formula  symmetry  theory  formation enthalpy [eV per atom]
monoclinic IrV2O5  C2/c, #15  r²SCAN+U  -1.94